DFT results

Calculations on MgCdZn2O4 (P-42m) with DFT (PBEsol) (remark: doubtful: two programs disagree under PBEsol) yield an orientationally averaged electronic relative permittivity ε_r,∞ of 5.044 and a long-wavelength index of refraction (isotropic average) of 2.246.
With HSE06+D3(BJ), we obtain for BiSbSeTe2 (C2/m) a cell volume per atom of 30 A^3/atom.
With MACE-MPA-0 (machine-learned potential), we obtain for LaAgAu3In (R3m) a bulk modulus K of 77 GPa.
Calculations on Ta3W5 (Im-3m) with OFR2 yield an electronic density of states near the Fermi level (within about 0.2 eV) of 0.491 states/eV per atom.